Ga4AlP5(100) [Imm2], 7.8 Å film / revPBE (remark: doubtful: the k-points may have missed a band edge, or a crossing of bands) / CBM depth below vacuum 4.0 eV